DFT results

Calculations on Mg2ZnO3 (C2/m) with MACE-MPA-0 (machine-learned potential) yield a volume of 9.8 Å³ per atom.
Calculations on alpha-MnS (Fm3̄m) with r²SCAN (remark: not the ground state) yield a density of states within about 0.2 eV of the Fermi level of 0.265 states/eV per atom, a mean Fermi velocity of 4.575 10⁵ m/s, a spin polarisation near the Fermi level of 35.17 % and a largest spin moment on one atom of 4.330 μB. In the lab, MnS (Fm-3m) shows an ordered moment of 5 μB (α, for Mn, low temperature, neutron diffraction).
With GGA-PBE, we obtain for rock-salt TiN (Fm3̄m) (remark: doubtful) a density of states within about 0.2 eV of the Fermi level of 0.426 states/eV per atom.
With GGA-PBEsol, we obtain for ordered HfSnSe₀.₅S₃.₅ (P1) ((001) in-plane biaxial strain of +1.5%) a longest distance from S to its first shell of neighbours of 2.870 Å and a strain normal to the (001) plane of -1.228 %.